Computed values

* clean (111) surface of platinum, tetrakis(dimethylamido)hafnium adsorbed on a full inhibitor layer of (dimethylamino)trimethylsilane (bound by SiMe3(NMe2) → SiC5H14N* + ½ H2; 1.8 per nm²), less one molecule per cell,, 1.67 nm² cell: r2SCAN+rVV10 minimum N(molecule)–Pt(surface) distance 2.10 Å, minimum Hf(molecule)–Pt(surface) distance 2.73 Å, h(Hf) of the precursor above the uppermost heavy atom of the unperturbed layer -2.4 Å, total Bader charge of the adsorbed molecule 0.53 e